Simulation summary

When Si on Sb's site in AlSb in F-43m (charge -1) is calculated with HSE06, the distance from Si to Al (the 4 nearest Al) is 2.46 Å and the stretching force constant between Si and Al (the 4 nearest Al) is 6.2 eV/Å².
When Si_As in cubic AlAs (in the q = -1 charge state) is calculated with HSE06, the distance from Si to Al (the 4 nearest Al) is 2.40 Å and the stretching force constant between Si and Al (the 4 nearest Al) is 7.6 eV/Å².